First-principles data

With PBEsol, we obtain for the band of the symmetric Hf-O stretch of O bonded to C and Hf (mixed with the O-C stretch of CH3 bonded to O; one mode per cell) at the reacting site before the step O-Hf(OMe)3* + H2O → O-Hf(OH)(OMe)2* + MeOH (earlier: Hf(OMe)4 monomer binds at O-H and loses OMe as MeOH) on α-cristobalite SiO2(101) with 4.9 single silanols per nm² (1.6 nm² cell) (remark: such values missed their lab check in r2SCAN+rVV10; less sure, as it couples to atoms that were held) a harmonic wavenumber of 500 cm-1.